DFT results

## Ac2PdSiO6 (P21/c)
r2SCAN results
calculated density: 7.45 g/cm^3
E_coh per atom: 6.22 eV/atom

## O4 Ti1 V1 (P2₁)
r2SCAN+U results
remark: the magnetic order is undecided
maximum magnetic moment on an individual atom: 0.80 μB
magnetization: 0.19 T
ferromagnetic stabilization energy relative to the lowest competing magnetic order: 0.0 meV per magnetic atom

## Co2 In1 Ti1(10-12) surface (P6₃/mmc)
r2SCAN results
work function Φ: 4.06 eV

## Fe1 O4 Rb1 Si1 (I-4)
r2SCAN+U results
calculated density: 3.24 g/cm^3
energy above the convex hull of competing phases: 34 meV atom⁻¹

## Be1 Mg1 Te4 Zn2 (I-4)
r2SCAN results
calculated density: 4.96 g/cm^3
energy above the convex hull of competing phases: 28 meV atom⁻¹
E_coh per atom: 2.83 eV/atom

## B11 P1 Si2(20-1) surface (Cm)
r2SCAN results
remark: may be polar
γ_surf: 2.85 J m-2

## Au3 Mn2 Sb3 (P-1)
r2SCAN+rVV10 results
magnetization M: 0.00 μB/atom

## GaCl2F (P-1)
r2SCAN+rVV10 results
atomic volume: 21.4 Å^3/atom

## Mn2 Sc3 Si3 (Cmcm)
r2SCAN results
bulk modulus: 99 GPa

## Mg4Ni2TcO8 (Pmmn)
r2SCAN+U results
atomic volume: 10.1 Å^3/atom

## Ba1 Co1 Te3 (P2₁/c)
r2SCAN results
calculated density: 6.17 g/cm^3
energy above the convex hull of competing phases: 74 meV atom⁻¹
E_coh per atom: 3.59 eV/atom
Fermi-level density of states: 0.18 per eV per atom

## Cd1 Hg1 Se1 Te1 (R3m)
r2SCAN+rVV10 results
calculated density: 6.83 g/cm^3
energy above the convex hull of competing phases: 41 meV atom⁻¹
E_coh per atom: 2.22 eV/atom

## Ga1 Mn1 Ru1 Ti1 (F-43m)
r2SCAN+rVV10 results
G: 55 GPa
elastic modulus (E): 147 GPa

## Ba1 Mo1 O3 (R-3m)
r2SCAN results
G: 65 GPa
elastic modulus (E): 170 GPa
experimental value: Ba1 Mo1 O3 (cubic perovskite, Pm-3m): shear modulus = 94 GPa

## B3 N1 O6 (P1)
r2SCAN results
calculated density: 1.39 g/cm^3
energy above the convex hull of competing phases: 67 meV atom⁻¹
E_coh per atom: 5.92 eV/atom

## Hf2 N1 Ni5 (Pmmm)
r2SCAN results
atomic volume: 12.3 Å^3/atom

## Pt2TiSiS6 (Cmcm)
r2SCAN+rVV10 results
calculated density: 5.75 g/cm^3
energy above the convex hull of competing phases: 141 meV atom⁻¹
E_coh per atom: 4.79 eV/atom
Fermi-level density of states: 0.21 per eV per atom

## La2 Te3 (Pnma), nonmagnetic calculation
r2SCAN+rVV10 results
calculated electronic band gap: 0.37 eV
experimental value: La2 Te3 (I-43d): band gap = 1.4 eV

## Co3 N4 Ti2 Y1 (C2/m)
r2SCAN results
calculated electronic band gap: 0.00 eV

## Cu3 Li1 Mn1 O6 Te1 (C2)
r2SCAN+U results
atomic volume: 12.2 Å^3/atom

## Mo1 O6 Y1 Zn2 (Pca2₁)
r2SCAN results
remark: the magnetic order is undecided
maximum magnetic moment on an individual atom: 0.40 μB
magnetization: 0.04 T
magnitude of the spin polarisation of the Fermi-level density of states: 69 %
ferromagnetic stabilization energy relative to the lowest competing magnetic order: -1 meV per magnetic atom

## Lu1 Mn1 O3 (Pnma)
r2SCAN results
remark: with a gain too small to trust
turn angle per unit length of the magnetic spiral: 129 ° per nm
spin-spiral wavelength λ: 28 angstrom
angular deviation δθ from collinearity for the nearest twisted spin pair in the magnetic spiral: 37 deg

## Ni2 Si1 V9 (P-3c1)
r2SCAN results
bulk modulus: 212 GPa

## O5 Y4 (I4cm)
r2SCAN results
enthalpy of formation: -3.55 eV/atom

## ordered In₀.₆Ga₀.₄Sb (I4/mmm)
r2SCAN+rVV10 results
enthalpy of formation: 0.07 eV/atom

## As1 F8 Sc1 (P-1)
HSE06+D3 results
calculated electronic band gap: 8.09 eV

## C1 Mn1 Mo1 (Pmn2₁)
r2SCAN results
atomic volume: 11.6 Å^3/atom

## Br2O5 (P21/c)
HSE06 results
calculated electronic band gap: 3.73 eV

## Mn5 O12 Ta1 W2 (P1)
r2SCAN+U results
remark: the magnetic order is undecided
maximum magnetic moment on an individual atom: 4.17 μB
magnetization: 0.10 T
ferromagnetic stabilization energy relative to the lowest competing magnetic order: -39.5 meV per magnetic atom

## MgCr(CO3)2 (I4/mcm)
r2SCAN+U+rVV10 results
atomic volume: 10.9 Å^3/atom

## Ga1 Mo3 N5 (Cm)
r2SCAN results
magnetization M: 0.00 μB/atom

## O4 Tc1 Ti1(110) surface (I4₁md)
r2SCAN results
γ_surf: 1.31 J m-2